Simulation summary

## Sn3Ge3Si8 (P1), neutral interstitial Sn (Sn_i), 42-site supercell
r²SCAN results
density of states N(E) averaged over approximately EF ± 0.4 eV: 0.099 states/eV per atom

## AuPdYMg (F-43m), (110) surface plane, thickness t = 7.2 Å
r²SCAN results
density of states N(E) averaged over approximately EF ± 0.2 eV: 0.609 states/eV per atom